Calculations on Cl⁻ production by DEA to gas-phase GaClBr with GaBr as the neutral fragment with CCSD(T)//ωB97X-D3(BJ) (remark: not checked against measurements) yield a reaction threshold energy from thermochemistry at 0 K of -1.51 eV. With scalar-relativistic ωB97M-V, we obtain for an isolated pair of neutral Mn and Ge atoms (lowest electronic state found, spin-unrestricted) (remark: unlike r2SCAN's) a net number of unpaired spins at a separation of 1.4 Å of 3. With HSE06 (relaxed in HSE06), we obtain for F_O in a-InGaZnO₄ (at an O site originally bonded to Ga at 1.81 Å, Zn at 2.00 Å, In at 2.10 Å) (remark: a learned potential made the glass; not checked against measurements; one site in one model) a V_O filling energy per ½F₂ (charge 0 vacant, +1 occupied, ε_F at the CBM, negative if energy is released) of -4.14 eV and a V_O filling energy per ½F₂ (charge +2 vacant, +1 occupied, ε_F at the CBM, negative if energy is released) of -4.23 eV. Calculations on a 6-atom Au cluster on TiN(111) terminated by a complete NH layer at the positions of the next N layer (unreacted with the surface) with RPBE (remark: the same calculation in r2SCAN+rVV10 missed its lab check; a larger cell may hold a lower, longer shape; an idealized termination) yield an energy of the heaped or upright form less the flat-lying form of 0.24 eV. With transition-state theory on r2SCAN+rVV10, we obtain for the reaction TiCl4 → TiCl3* + Cl* at a full inhibitor layer of acetylacetone (enol) (bound by Hacac → C5H7O2* + ½ H2; 2.5 per nm²) on clean (0001) facet of Ru (1.57 nm² cell, gas at 10 Pa) (remark: not checked against measurements; from a constrained structure, not a true saddle; other bonds change too; the inhibitors move aside, over an unknown barrier; the product can fall back, so it assumes a further step that takes 1 s; the top may be a constrained point on the way into the layer; with estimated vibrations) a common logarithm of the net per-site reaction rate in s⁻¹ at 150 °C, competition from other reactions ignored of 1.6, a common logarithm of the net per-site reaction rate in s⁻¹ at 250 °C, competition from other reactions ignored of -1.1 and a common logarithm of the net per-site reaction rate in s⁻¹ at 350 °C, competition from other reactions ignored of -3.0. With HSE06 (partly with r2SCAN force constants) + T-matrix and Boltzmann transport, we obtain for As on O's site in β-Ga2O3 [C2/m] (threefold (two tetrahedral Ga neighbors) O site, charge -1, As relaxed off the site, no free-carrier scattering, 1e20 defects/cm³, axes b < c < a) (remark: the same calculation in r2SCAN missed its lab check on dopants that give free carriers; the defect's scattering is probably a little low) a lattice thermal conductivity along the a axis at 300 K of 9.76 W m-1 K-1, a lattice contribution to the thermal conductivity along [010] at 300 K of 14.4 W m-1 K-1 and a lattice thermal conductivity κ_L along c* at 300 K of 12.8 W m-1 K-1. Calculations on Rh(cod)Cp adsorbed on Rh(111) precovered with 5.7 NH per nm² (1.57 nm² cell, cod: 1,5-cyclooctadiene) with rev-vdW-DF2 (remark: this method missed its lab check on clean surfaces) yield a formation energy (against Rh(cod)Cp(g)) of -1.05 eV. Calculations on dichlorobis(cyclopentadienyl)hafnium adsorbed on a-HfO₂ (6.7 OH/nm²) (1.19 nm² cell) with rev-vdW-DF2//r2SCAN+rVV10 (remark: not checked against measurements; one patch of a glass that a learned potential made) yield a molecular E_ads, negative for exothermic adsorption of -1.17 eV. With transition-state theory on r2SCAN+rVV10, we obtain for the reaction Si-O + H2O → Si-OH + H-O of one molecule with one Si-O bond in x = 1.5 composition of a-SiOₓ modeled by Si₄₄O₆₆ (at one 1.65 Å bond picked for a low transition state, with the attacked Si bonded to 3 O and 1 Si, and the leaving O to 2 Si at an angle of 121° to the bond) (remark: not checked against measurements; the glass is a bond-switching model; may be several orders of magnitude too high; the highest of 2 saddles; no tunnelling or back reaction) a log10(k/s⁻¹) at 25 °C, with the molecule already next to the bond of -5.4 and a log10 of the rate in s⁻¹, normalized per bond, at the equilibrium gas loading for 1 bar and 25 °C of -5.5. With r2SCAN-D4//ωB97X-D3(BJ), we obtain for the gas-phase dissociative electron attachment e⁻ + InMe(SiH3) → InMe + SiH3⁻ (remark: not checked against measurements) a reaction threshold energy from thermochemistry at 0 K of -0.14 eV. With r2SCAN-D4//ωB97X-D3(BJ), we obtain for dissociative electron attachment to gas-phase AsH₂(NH₂) producing AsH₂⁻ and NH₂ (remark: not checked against measurements) a reaction threshold energy from thermochemistry at 0 K of 1.34 eV. With RPBE//rev-vdW-DF2, we obtain for an adlayer of acac on Ni/Si-terminated NiSi(010) (axes b < a < c) (1.16 nm² cell, acac: acetylacetonate) (remark: not checked against measurements; at best metastable in rev-vdW-DF2; a forced packing, past saturation) an integral formation energy per adsorbate at 5.2 nm⁻² coverage, vs. CH₄(g), H₂O(g) and H₂(g) of 8.03 eV. Calculations on [WO₂(C₂H₄O₂)(OH)₂(H₂O)] in aqueous solution (distorted octahedral, singlet, ligand bound by 1 carboxyl O, protonated at carboxyl O; ligand, in any protonation state: acetate) with B3LYP-D4/C-PCM with no outer waters yield a tungsten–carboxyl oxygen bond length of 2.349 Å, a shortest bond length from W to oxo of 1.729 Å, a longest bond length from W to oxo of 1.763 Å, a W–O(hydroxo) bond length of 1.931 Å and a W–OH2 bond length of 2.319 Å. Calculations on an V adatom on suspended graphene with a V_4 vacancy (a C atom plus its three nearest neighbours) with r2SCAN+rVV10 (remark: this method missed its lab check) yield a binding energy at the most stable site, relative to the free atom (positive = bound) of 4.65 eV, a formation energy at the most stable site, referenced to bulk V of 0.26 eV and a lowest-energy-site energy with respect to an adatom on the pristine monolayer of -3.57 eV. With HSE06, we obtain for a near-interface Si DB (back bonds to 2 Si + 1 Ge) in nitrided SiO₂/strained Si₀.₇₅Ge₀.₂₅(110) (lattice-matched to Si) (0.7 Å into the Si0.75Ge0.25 from interface 1) (remark: one site in one model; shallow levels aren't counted) a lowest-energy charge state with the Fermi level at the Si₀.₇₅Ge₀.₂₅ valence band edge of 0.00 e and a lowest-energy charge state with the Fermi level at the Si₀.₇₅Ge₀.₂₅ CBM of -1 e. Calculations on I⁻ production by DEA to gas-phase BaI₂ with BaI as the neutral fragment with PBE0-D3(BJ)//ωB97X-D3(BJ) (remark: not checked against measurements) yield a reaction threshold energy from thermochemistry at 0 K of 0.79 eV.